Q: What does DD-r2SCANH give for Cs2F4O2Os [C2/m, no. 12] ([001] axis strained by +2.4%, remaining dimensions unchanged)?
A: The calculated min. direct gap is 5.689 eV.

Q: What does PET-MAD-S 1.6 (machine-learned potential) give for AuSr2 [Pnnm, no. 58]?
A: The heat of formation is -0.55 eV/atom.